ωB97M-V//ωB97X-D3(BJ) run on gaseous Ir(NH3), name: ammineiridium finished: proportion of Ir 6s character in the vertically ionised molecular orbital = 62 %, proportion of Ir 5d character in the vertically ionised molecular orbital = 34 %, RMS radius of the vertically ionized orbital = 1.7 angstrom